hexagonal La$_{2}$O$_{3}$, yttrium–nitrogen complex (Y$_{\mathrm{La}}$–N$_{\mathrm{O}}$), charge 0, spin 1/2, on the O site with 6 La at a mean 2.73 Å, about Cs symmetry, nucleus: La with 6 O at 2.36 to 2.76 Å and 1 N at 2.77 Å, 2.77 Å from the atom with the most spin, mean of 2 alike | PBEsol on HSE06 geometries | net spin on the atom (in its Voronoi cell) 0.010 electrons